DFT results

r²SCAN gives PtRh5Ti2 in Pbam a reflectance at a wavelength of 450 nm of 72 %, a reflectance at a wavelength of 550 nm of 64 %, a reflectance at a wavelength of 633 nm of 66 % and a reflectance at a wavelength of 650 nm of 67 %.
r²SCAN predicts that Pt2PdBaSi2 in P-3m1 has a reflectance at a wavelength of 450 nm of 37 %, a reflectance at a wavelength of 550 nm of 57 %, a reflectance at a wavelength of 633 nm of 59 % and a reflectance at a wavelength of 650 nm of 60 %.
r²SCAN predicts that Sn4ZnIr in C2/m has a reflectance at a wavelength of 450 nm of 62 %, a reflectance at a wavelength of 550 nm of 61 %, a reflectance at a wavelength of 633 nm of 62 % and a reflectance at a wavelength of 650 nm of 62 %.
r²SCAN gives RuNi8 in I4/mmm a reflectance at a wavelength of 450 nm of 68 %, a reflectance at a wavelength of 550 nm of 68 %, a reflectance at a wavelength of 633 nm of 70 % and a reflectance at a wavelength of 650 nm of 70 %.
r²SCAN gives Zr6O in P-31m a reflectance at a wavelength of 450 nm of 57 %, a reflectance at a wavelength of 550 nm of 58 %, a reflectance at a wavelength of 633 nm of 60 % and a reflectance at a wavelength of 650 nm of 60 %.
r²SCAN gives AuRh2Nb in P4/mmm a reflectance at a wavelength of 450 nm of 65 %, a reflectance at a wavelength of 550 nm of 65 %, a reflectance at a wavelength of 633 nm of 64 % and a reflectance at a wavelength of 650 nm of 64 %.
r²SCAN predicts that RhNb in P2/m has a reflectance at a wavelength of 450 nm of 57 %, a reflectance at a wavelength of 550 nm of 59 %, a reflectance at a wavelength of 633 nm of 62 % and a reflectance at a wavelength of 650 nm of 62 %.
r²SCAN predicts that RuW2B2 in Pnnm has a reflectance at a wavelength of 450 nm of 55 %, a reflectance at a wavelength of 550 nm of 60 %, a reflectance at a wavelength of 633 nm of 62 % and a reflectance at a wavelength of 650 nm of 62 %.